DFT-PBEsol run on GeBi2Te4, sheet, +1% uniaxial strain along a shortest lattice vector finished: energy relative to the unstrained cell = 0.474 meV/atom, uniaxial stress, positive in tension = 0.804 N/m